Calculated properties

r²SCAN gives TaRe2Al [Fm-3m] a density of 15.80 g/cm³, a decomposition energy (negative if stable) of 146 meV per atom, a crystal binding energy relative to isolated atoms of 6.95 eV atom⁻¹ and a density of states at the Fermi energy of 0.76 per eV per atom.
r2SCAN+U predicts that Ag4Mn3O8 [R32] has a density of 6.81 g/cm³ and a decomposition energy (negative if stable) of -31 meV per atom.
HSE predicts that LiVSe2 [P63/mmc] has a computed E_gap of 1.52 eV.
HSE06+D3 predicts that RuO2F2 [Cmce] has a ΔHf of -0.92 eV atom⁻¹.
DD-RSH-CAM gives K4Ni3Si12P8 [Pm-3n] a computed DD-RSH-CAM minimum direct gap minus fundamental gap of 0.01 eV.
HSE gives Ba3BN3 [P63/m] a computed E_gap of 0.81 eV.
r²SCAN gives the (1 1 -1) facet of Fr2GeO3 [C2/m] a surface formation energy of 0.19 J m⁻².
r²SCAN gives the (3 2 1) facet of Nb6RhAl [Pm-3] a surface formation energy of 2.48 J m⁻².
Boltzmann equation in r2SCAN+U predicts that Ca2Tm2Cu5O10 [P21/c] (temperature: 300) (remark: without scattering by spins) has an isotropically averaged lattice contribution to the thermal conductivity at 300 K (DFT+U, r2SCAN functional) of 4.33 W/m-K, a r2SCAN+U BTE phonon thermal conductivity κph in the direction of poorest heat conduction at 300 K of 3.65 W/m-K and a κ_lat anisotropy ratio (max/min) at 300 K from BTE calculations using r2SCAN with a Hubbard U correction of 1.39.
r²SCAN predicts that AlTa2O6 [P42/mnm] has a total magnetic moment per atom of 0.00 Bohr magnetons per atom.
r2SCAN+rVV10 predicts that LuSe2S [Cmcm] has a ΔHf of -1.39 eV atom⁻¹.
r²SCAN predicts that TiNiB [Cmcm] has a G-modulus of 143 GPa and a Young's modulus E of 353 GPa.